With transition-state theory on optB88-vdW//r2SCAN+rVV10 (no better than guessing on published processes), we obtain for the initial uptake of MoOCl4 after the inhibitor butanal (100 Pa; a layer with a one-molecule gap in each cell wherever it stays) on bare Mo(110) vs. a-SiO₂ (4.1 OH/nm²) (precursor at 10 Pa) (remark: r2SCAN+rVV10 missed its lab check on sticking probabilities; first steps on ideal surfaces, not a film's selectivity; one patch of a glass that a learned potential made; the slab has a lower form; this approach missed its lab check on selectivity; uptake on Mo(110) is rough) a base-10 logarithm of the uptake rate on Mo(110) relative to SiO₂ at 250 °C of 0.4.